Computed values

* ScAlN2 (P4/mmm), (110) surface, 6.4 Å film: SCAN IP 3.74 eV
* Pt2NiCd (C2/m), (010) surface, 6.9 Å film: DFT (LDA) density of electronic states g(E) within roughly 0.2 eV on either side of the Fermi level 1.322 states/eV per atom
* fluorite-type LaH2, (110) slab, 7.9 Å film: DFT (LDA) density of electronic states g(E) within roughly 0.2 eV on either side of the Fermi level 0.318 states/eV per atom
* half-Heusler TiPtGe (F-43m), (110) surface, 4.2 Å film: DFT (LDA) E_vac − E_CBM 4.49 eV
* LiBeAs (P4/nmm), (100) surface, 5.6 Å film: HSE06@PBE IP 4.60 eV
* galena (PbS), (001) slab, 14.8 Å film: DFT-r2SCAN E_vac − E_CBM 3.35 eV; vs observed: PbS (Fm-3m): electron affinity = 4.6 eV (300 K)
* TiCo (P4/mmm): DFT-PBE magnetization M 0.42 Bohr magnetons per atom
* AlCu2Ni (F-43m, cubic), (110) slab, 4.0 Å film: DFT-PBEsol mean nearest-neighbour distance 2.420 Å, separation of the film's two opposite outermost atomic planes 2.312 Å, closest atom–atom distance 2.381 Å
* GeSiO4 (Cc, monoclinic): DFT-PBE unit-cell parameter a 5.118 Å, cell parameter along the b axis 8.870 Å, c-axis length 8.499 Å, calculated density 2.837 g/cm³, mean nearest-neighbour distance 1.651 Å, lattice parameter β (conventional cell) 91.76 degrees
* HgCdPI (Pmm2, orthorhombic), neutral P-on-I antisite (P_I), 32-atom cell: DFT-PBEsol average outward movement of the atoms coordinating the defect site -0.540 Å, maximum host-atom displacement 0.728 Å
* HfSiC2 (P63mc, hexagonal), (11-20) slab, 5.0 Å film: DFT-PBEsol IP 3.93 eV
* Ca2Rb5As3 (I4/mmm, tetragonal): DFT-r2SCAN volume 36.2 A^3/atom
* V2TaS6, ultrathin sheet: DFT-PBEsol mean nearest-neighbour distance 2.358 Å, vertical height h between the lowest and highest atoms 3.007 Å, unit-cell parameter a 5.519 Å, avg. distance from Ta to its 6 NNs 2.433 Å, avg. distance from V to its 6 NNs 2.349 Å
* SnSi (Pmma, orthorhombic), (100) slab, 6.4 Å film, hydrogen-capped: DFT-PBE surface energy γ relative to the bulk crystal and gas-phase H2 0.244 J m⁻²
* LaLuO3 (P3m1), (11-20) surface, 3.8 Å film: DFT-PBEsol (remark: doubtful: it includes the strain energy of another functional's geometry) surface energy σ 1.01 J m⁻²
* SnZrS4 (Imma, orthorhombic): optB88-vdW hole conductivity effective mass (directional harmonic mean) 0.651 m_0
* GeSi5 (P2/m, monoclinic), substitutional As on the Ge site (As_Ge), 1 in 4: DFT (LDA) substitution energy 0.34 eV
* brookite TiO2, (010) slab, 9.3 Å film: DFT-PBE mean nearest-neighbour distance 1.845 Å, separation of the film's two opposite outermost atomic planes 8.879 Å, closest atom–atom distance 1.788 Å
* L12 CdPt3, substitutional As on the Cd site (As_Cd), 1 in 8: DFT-r2SCAN density of electronic states g(E) within roughly 0.4 eV on either side of the Fermi level 0.746 states/eV per atom
* BaPSe3 (P21/c), (010) surface, 8.1 Å film: DFT-PBE IP 4.32 eV
* 4H-Ge, (0001) slab, 13.1 Å film, hydrogen-capped: DFT (LDA) E_vac − E_CBM 4.36 eV
* Cs3AlF6 (Fm-3m), O substituting for F, 1 in 24: DFT-PBE calculated largest gap near E_F 4.565 eV, calculated energy gap between occupied and unoccupied states 0.000 eV
* cubic BAs (F-43m), neutral B vacancy, 32-atom cell: PBE+D3(BJ) (remark: doubtful: the moment doesn't fit the electron count, so bands are partly filled on this k-mesh) net μ_spin per cell 1.667 Bohr magnetons, highest spin moment of any atom 0.118 Bohr magnetons
* NiAs-type TiS, (10-10) slab, 8.3 Å film: DFT-PBEsol WF 3.95 eV